First-principles data

At the r2SCAN on HSE06 geometries level, the point defect Mn_B in cubic boron nitride (charge +2, spin 1, about Td symmetry, nucleus: B with 4 N at 1.54 to 1.58 Å, 2.63 Å from the atom with the most spin, mean of 12 alike) shows a CQ(¹¹B) of 0.94 MHz and a site spin magnetisation (Voronoi-cell integration) of 0.013 electrons.

According to r2SCAN on HSE06 geometries, the (B_C + Cl_C) complex in 4H-silicon carbide (4H polytype, charge -1, spin 1/2, on the hexagonal site of C and the quasi-cubic site of C, about C1 symmetry, nucleus: B with 4 Si at 1.86 to 1.93 Å, part of the defect, 5.34 Å from the atom with the most spin) has a CQ(¹¹B) of -0.38 MHz and a site spin magnetisation (Voronoi-cell integration) of 0.002 electrons.